Simulation summary

Task: estimate the r2SCAN meta-GGA result for bulk CdTe (F-43m) in which 6.25% of the tellurium sites are occupied by nitrogen (impurity density 9.0×10²⁰ cm⁻³) (neutral dopants periodically arranged on sites of -43m symmetry, undoped lattice constants from r2SCAN+rVV10) (remark: not checked against measurements).
Answer: mean nearest-neighbor distance of N 2.195 Å, displacement of N from the lattice site 0.00 Å and mean nearest-neighbor distance of the replaced atom in the undoped host 2.822 Å